Task: estimate the r2SCAN+D3(BJ)-ATM result for Cs2BrClF4 (#10).
Answer: effective mass of electrons 3.03 mₑ